Calculated properties

formula  symmetry  theory  largest local moment [Bohr magnetons]  saturation magnetization [T]  energy by which FM order is favored over the best competing order [meV per magnetic atom]
Cu<sub>8</sub>Ga<sub>7</sub>NiO<sub>16</sub>  P1  r²SCAN  1.48  0.09  5